First-principles data

compound  space group  case  method  remark  result
hexagonal WP  P$\bar{6}$m2  -  PBEsol  -  lowest Γ-point phonon frequency excluding acoustic modes (imaginary reported as negative) 403.9 cm^-1
Rb2PtI6  Fm-3m  -1.5% biaxial strain in the (001) plane  PBEsol  doubtful: the smearing may have much effect on the result  lowest Γ-point phonon frequency excluding acoustic modes (imaginary reported as negative) -27.48 cm^-1
cubic Pd$_{2}$Si  Fm$\bar{3}$m  +0.5% biaxial strain parallel to (001)  BLYP  -  lowest Γ-point phonon frequency excluding acoustic modes (imaginary reported as negative) 153.5 cm^-1
trigonal In$_{2}$GaAl$_{3}$Sb$_{6}$  P3m1  -  PBE  -  lowest Γ-point phonon frequency excluding acoustic modes (imaginary reported as negative) 24.75 cm^-1
orthorhombic Fe$_{3}$Pd$_{5}$  Pmm2  -  EAM (force field)  -  lowest Γ-point phonon frequency excluding acoustic modes (imaginary reported as negative) 82.31 cm^-1
rhombohedral ordered Mg$_{0.5}$Zn$_{0.5}$Se  R3m  -  LDA  -  lowest Γ-point phonon frequency excluding acoustic modes (imaginary reported as negative) 51.26 cm^-1
orthorhombic KAuS  Cmcm  uniaxial [001] strain of -1.6%  PBEsol  -  lowest Γ-point phonon frequency excluding acoustic modes (imaginary reported as negative) 42.58 cm^-1
trigonal PtNbS$_{2}$Se$_{2}$  P3m1  -  GFN1-xTB (tight binding)  doubtful: it relaxed to a cell whose proportions differ from the given one's by over 8%  lowest Γ-point phonon frequency excluding acoustic modes (imaginary reported as negative) -86.23 cm^-1
monoclinic ordered Ge$_{0.25}$Si$_{0.75}$O$_{2}$  C2/m  -2.4% biaxial strain parallel to (001)  PBEsol  -  lowest Γ-point phonon frequency excluding acoustic modes (imaginary reported as negative) 209.3 cm^-1
rhombohedral ordered In$_{0.5}$Al$_{0.5}$N  R3m  using the InGaN$_{2}$ cell parameters  PET-OMat-S (machine-learned potential)  -  lowest Γ-point phonon frequency excluding acoustic modes (imaginary reported as negative) 150.2 cm^-1
Hg3S2Se  C2  -  PBE+D3  -  lowest Γ-point phonon frequency excluding acoustic modes (imaginary reported as negative) 30.33 cm^-1
hexagonal Ba$_{2}$CuSe$_{3}$  P$\bar{6}$  -  SevenNet-0 (machine-learned potential)  -  lowest Γ-point phonon frequency excluding acoustic modes (imaginary reported as negative) 50.92 cm^-1
tetragonal Ag$_{5}$FBr$_{4}$  I4/mmm  -  GFN1-xTB (tight binding)  -  lowest Γ-point phonon frequency excluding acoustic modes (imaginary reported as negative) -47.61 cm^-1
CsGeI2Br  Pmmm  +2% biaxial strain in the (001) plane  PBE  -  lowest Γ-point phonon frequency excluding acoustic modes (imaginary reported as negative) -117.0 cm^-1
tetragonal VTiCN  P4/mmm  -  LDA  -  lowest Γ-point phonon frequency excluding acoustic modes (imaginary reported as negative) 266.1 cm^-1
orthorhombic Ba$_{2}$SrZr$_{3}$O$_{9}$  Pmm2  -  rigid-ion Morse (force field)  doubtful  lowest Γ-point phonon frequency excluding acoustic modes (imaginary reported as negative) 69.76 cm^-1
Heusler Rh$_{2}$CuSn  Fm$\bar{3}$m  +3.6% biaxial strain parallel to (001)  PBEsol  -  lowest Γ-point phonon frequency excluding acoustic modes (imaginary reported as negative) 141.1 cm^-1
ZnIn$_{2}$S$_{4}$  -  2D slab, -2.4% in-plane biaxial strain  PET-MAD-S 1.6 (machine-learned potential)  -  lowest Γ-point phonon frequency excluding acoustic modes (imaginary reported as negative) 13.47 cm^-1
tetragonal AlSe  I4/mcm  -  PBEsol  -  lowest Γ-point phonon frequency excluding acoustic modes (imaginary reported as negative) -118.2 cm^-1
hexagonal ordered Si$_{0.5}$Sn$_{0.5}$  P6$_{3}$mc  -  GFN1-xTB (tight binding)  -  lowest Γ-point phonon frequency excluding acoustic modes (imaginary reported as negative) 25.25 cm^-1
Sn2Si5C2Ge5  R3m  -  PET-MAD-S 1.6 (machine-learned potential)  -  lowest Γ-point phonon frequency excluding acoustic modes (imaginary reported as negative) 38.93 cm^-1
beta-tridymite SiO$_{2}$  P6$_{3}$/mmc  uniaxial [0001] strain of -0.8%  Vashishta (force field)  -  lowest Γ-point phonon frequency excluding acoustic modes (imaginary reported as negative) -161.1 cm^-1
FeAl  Pm-3m  +1.2% biaxial strain in the (001) plane  LDA  -  lowest Γ-point phonon frequency excluding acoustic modes (imaginary reported as negative) 355.1 cm^-1
wurtzite CdSe  P63mc  -3% uniaxial strain along [0001]  optB88-vdW  -  lowest Γ-point phonon frequency excluding acoustic modes (imaginary reported as negative) 31.79 cm^-1
L12 TiNi$_{3}$  -  -  PBEsol  -  lowest Γ-point phonon frequency excluding acoustic modes (imaginary reported as negative) 205.1 cm^-1
SnGeS2  R3m  -  PBE  -  lowest Γ-point phonon frequency excluding acoustic modes (imaginary reported as negative) 59.63 cm^-1
Na2BaMgP2O8  P-3  -  PBE  -  lowest Γ-point phonon frequency excluding acoustic modes (imaginary reported as negative) 78.26 cm^-1; direction-averaged optical dielectric constant 2.790; direction-averaged n(0) 1.670; extraordinary minus ordinary refractive index -0.008
monoclinic InAlO$_{3}$  C2/m  -  SevenNet-0+D3(BJ) (machine-learned potential)  -  lowest Γ-point phonon frequency excluding acoustic modes (imaginary reported as negative) 28.20 cm^-1
HfWO4  P4/mmm  -  PBE  -  lowest Γ-point phonon frequency excluding acoustic modes (imaginary reported as negative) 50.71 cm^-1
rhombohedral LiBiSe$_{3}$  R$\bar{3}$c  -  PBEsol  -  lowest Γ-point phonon frequency excluding acoustic modes (imaginary reported as negative) -86.66 cm^-1
monoclinic Y$_{6}$ScInN$_{8}$  P2/m  -  PET-OMat-S (machine-learned potential)  -  lowest Γ-point phonon frequency excluding acoustic modes (imaginary reported as negative) 89.85 cm^-1
SrSnBi2  I4/mmm  -  PET-OMAD-S (machine-learned potential)  -  lowest Γ-point phonon frequency excluding acoustic modes (imaginary reported as negative) 15.24 cm^-1